Computed values

When orthorhombic Pd$_{4}$Ag$_{5}$ in Immm, #71 (-1.5% biaxial strain in the (100) plane) is calculated with HSE06, the calculated VBM–CBM gap is 0.00 eV.